Computed values

crystal, space group, functional, formation energy [eV per atom]
LiSmOSe, P4/nmm, GGA-PBE, -2.4